Q: What does r2SCAN+rVV10 give for Fd-3m ZrW2(110) on I-43m Pd16S7(110) (remark: the work of separation and contact potential missed their lab checks)?
A: The work function difference (film minus the substrate) is -1.40 eV.

Q: What does r2SCAN+rVV10 give for a film of TaN (11-20) (P-62m) on tetragonal MnGa (101)?
A: The work function difference (film minus the substrate) is 0.43 eV.

Task: estimate the r2SCAN+rVV10 result for a film of orthorhombic Ag3Sn (001) on cubic Pd16S7 (110) (remark: the work of separation and contact potential missed their lab checks).
Answer: work function difference (film minus the substrate) -0.61 eV

Q: What does r2SCAN+rVV10 give for Fd-3m ScNi2(111) on P63/mmc Ti3SiC2(0001) (remark: the work of separation missed its lab check)?
A: The work function difference (film minus the substrate) is 0.07 eV.

Q: What does r2SCAN+rVV10 give for a film of hexagonal MnSb (10-10) on tetragonal Pd4Se (100) (remark: the work of separation and contact potential missed their lab checks)?
A: The work function difference (film minus the substrate) is -0.33 eV.

Task: estimate the r2SCAN+rVV10 result for a film of cubic YPt3 (100) on cubic LaSb (100) (remark: the work of separation and contact potential missed their lab checks).
Answer: work function difference (film minus the substrate) 1.26 eV